non-crystalline HfO2 with 6.7 surface OH groups per square nanometer, reaction [C4H9S]* + HfCp(OMe)3 → OMe* + [C4H9S]Hf(C5H5)(OMe)2 (HfCp(OMe)3 = (cyclopentadienyl)trimethoxohafnium) at a full inhibitor layer of butanethiol (bound by BuSH + OH* → C4H9S* + H2O; 3.3 per nm²), lateral cell area 1.19 nm², under 10 Pa of gas by transition-state theory on optB88-vdW//r²SCAN+rVV10 (remark: not checked against measurements; from a constrained structure, not a true saddle; in the adsorbed product the ligand only bridges to the surface; one patch of a glass that a learned potential made; with estimated vibrations) => base-10 logarithm of the reverse rate coefficient in s⁻¹ at 250 °C 12.1
W(110) (clean surface), reaction C7H18NSi* → CH2* + C6H16NSi* at a full inhibitor layer of (diethylamino)trimethylsilane (bound by SiMe3(NEt2) → SiC7H18N* + ½ H2; 2.0 per nm²), supercell area of 1.48 nm² by transition-state theory on rev-vdW-DF2//r²SCAN+rVV10 (remark: r2SCAN+rVV10 missed its lab check on layers' densities and losses; the products may lie far above their lowest places; with estimated vibrations) => base-10 logarithm of the reverse rate coefficient in s⁻¹ at 250 °C 7.6
Mo(110) with a (2×1) overlayer of 0.5 ML O in threefold hollow sites, reaction Ru(dmbd)(CO)3 → C9H9O3Ru* + H* (by C-H scission, on the surface's metal atoms; Ru(dmbd)(CO)3 = tricarbonyl(2,3-dimethylbutadiene)ruthenium), lateral cell area 1.12 nm², under 10 Pa of gas by transition-state theory on optB88-vdW//r²SCAN+rVV10 (remark: r2SCAN+rVV10 missed its lab check on sticking probabilities) => base-10 logarithm of the reverse rate coefficient in s⁻¹ at 250 °C 9.1, log10 of the reaction probability per impingement at T = 250 °C -5.2
NH-terminated TiN(111) (a full NH monolayer on the sites of the next N layer), reaction MoF6 → MoF5* + F*, lateral cell area 0.93 nm², under 10 Pa of gas by transition-state theory on optB88-vdW//r²SCAN+rVV10 (remark: r2SCAN+rVV10 missed its lab check on sticking probabilities; a structure isn't fully relaxed) => base-10 logarithm of the reverse rate coefficient in s⁻¹ at 250 °C 3.4
bare Ru(0001), reaction Co(iPr-amd)2 → C16H33CoN4* + H* (by C-H scission; Co(iPr-amd)2 = bis(N,N'-diisopropylacetamidinato)cobalt), 1.57 nm² cell, gas at 10 Pa by transition-state theory on optB88-vdW//r²SCAN+rVV10 (remark: r2SCAN+rVV10 missed its lab check on sticking probabilities) => base-10 logarithm of the reverse rate coefficient in s⁻¹ at 250 °C 6.4, log10 of the reaction probability per impingement at T = 250 °C 0.0
Cu(111) (clean surface), reaction Hf(OiPr)4 → C12H27HfO4* + H* (by C-H scission; Hf(OiPr)4 = tetraisopropoxohafnium) at a full inhibitor layer of butanethiol (bound by BuSH → C4H9S* + ½ H2; 6.1 per nm²), less one molecule per cell,, lateral cell area 1.48 nm², under 10 Pa of gas by transition-state theory on rev-vdW-DF2//r²SCAN+rVV10 (remark: not checked against measurements; a surface atom is drawn up, over an unknown barrier; an unconfirmed saddle; with estimated vibrations) => base-10 logarithm of the reverse rate coefficient in s⁻¹ at 250 °C 8.8
NiAl (110), bare, reaction [C4H9S]* + Hf(NMe2)4 → NMe2* + [C4H9S]Hf(NMe2)3 (Hf(NMe2)4 = tetrakis(dimethylamido)hafnium) at a full inhibitor layer of butanethiol (bound by BuSH → C4H9S* + ½ H2; 6.5 per nm²), lateral cell area 0.92 nm², under 10 Pa of gas by transition-state theory on optB88-vdW//r²SCAN+rVV10 (remark: not checked against measurements; a higher saddle may lie on the way; a surface atom is drawn up, over an unknown barrier; an inhibitor lifts off the surface, over an unknown barrier; from a constrained structure, not a true saddle; includes a rearrangement of the surface; the products lie above the transition state; the top may be a constrained point on the way into the layer; with estimated vibrations) => base-10 logarithm of the reverse rate coefficient in s⁻¹ at 250 °C 11.2, log10 of the reaction probability per impingement at T = 250 °C -22.5
dimerized Si(100)-(2×1) slab bearing one NH2 per dimer along one side of the row and one H per dimer along the other, reaction N-H* + MoOCl4 → N-MoOCl3* + HCl, lateral cell area 1.18 nm², under 10 Pa of gas by transition-state theory on r²SCAN+rVV10 (remark: this method missed its lab check on sticking probabilities; the adsorbed by-product has given its proton to another atom; the path was followed in a higher electronic state) => base-10 logarithm of the reverse rate coefficient in s⁻¹ at 250 °C 5.4